Task: estimate the r2SCAN+rVV10 result for the reaction AlMe3 → AlMe2* + Me* (dissociative adsorption) on unpassivated InAs(110) surface (1.57 nm² supercell).
Answer: d(Al–As) at the TS (bond formed) 2.42 Å, d(C–In) at the TS (bond formed) 2.23 Å, TS bond length of the Al–C bond that is cleaved 2.81 Å and ν$_i$(TS), lower bound 63 1/cm